Calculated properties

* Sr4Pd5Zn3 (space group P-6m2), neutral Ar interstitial, 36-atom cell: r²SCAN+SOC density of states within about 0.4 eV of the Fermi level 0.365 states/eV per atom